formula, case, theory, remark, relative energy (polar Pca2_1 phase = 0) [meV per formula unit]
"monoclinic HfO2, space group P21/c, doped with samarium (18.8% of cation sites) and containing 4.69% compensating oxygen vacancies", "fully relaxed Hf26Sm6O61 supercell, one special quasi-random structure", r²SCAN, not checked against measurements; the polar phase is strongly distorted, -8.7